When a neutral Zn-on-Mg antisite defect (site 2 of 2) in Zn3Mg2S5 (Cm, No. 8) (30-atom cell, from the pure elements) is calculated with PBE+D3 (remark: doubtful: it includes the strain energy of another functional's geometry), the defect formation energy is 1.32 eV.

When MoTaSe3Te (P3m1, No. 156) is calculated with LDA, the energy of formation is -0.63 eV/atom.

When the (11-20) surface of Mg3ZnO4 (R-3m) (4.5 Å film) is calculated with PBE, the mean distance to the nearest neighbour is 2.053 Å, the distance between the film's outermost nuclei is 2.966 Å and the shortest distance between two atoms is 1.992 Å.

We ran r2SCAN on Cd2SrSb2 (C2/m, No. 12) and found that its lattice constant a is 8.226 Å, its lattice constant b is 4.751 Å, its lattice constant c is 7.881 Å, its density is 5.995 g/cm³, its mean distance to the nearest neighbour is 2.991 Å and its mean distance from Sr to its 6 nearest neighbours is 3.385 Å.

We ran PBE on the (010) facet of Al2CuCo (Pmc2_1, No. 26) (10.2 Å film) and found that its work function is 4.38 eV.

When the (11-20) facet of In2SrP2 (P6_3/mmc, No. 194) (6.1 Å film) is calculated with PBE, the computed band gap is 0.00 eV.

When the (001) surface of ferruccite (NaBF4) (Cmcm) (6.9 Å film) is calculated with PBE, the electron affinity is 1.39 eV.

When InAl3N4 (P3m1) is calculated with PBEsol, the lattice constant a is 3.207 Å, the lattice constant c is 10.46 Å, the density is 4.487 g/cm³, the mean distance to the nearest neighbour is 1.914 Å and the shortest distance between two atoms is 1.873 Å.

We ran revPBE on a slab model of the (11-20) surface of Zn4MgS5 (about 8 Å thick (on the ordered crystal's own axes), with Se for the outermost S) and found that its ionization energy is 5.94 eV.

When a substitutional Sn impurity at the Nb site in Mo2Nb (P-3m1, No. 164) (1 in 9) is calculated with PBEsol, the density of states within about 0.4 eV of the Fermi level is 0.874 states/eV per atom.

When Nb2GeS (Imm2) is calculated with PET-OMat-S (machine-learned potential), the lowest optical phonon at the zone centre (negative if imaginary) is 136.2 cm⁻¹.

We ran PBEsol on the (110) facet of α-copper indium selenide (10.2 Å film) and found that its surface energy is 0.41 J/m2.